Computed values

The (011) surface of orthorhombic Pr₃Mn₄Sn₄ (#71) (terminated by Pr over Mn and Sn) was studied in r2SCAN meta-GGA, where its scalar surface stress ½ Tr f (positive if tensile) equals 0.3 N/m.